At the HSEsol level, PdAgCsCl6 (F-43m) shows an atomic volume of 26.9 Å^3/atom.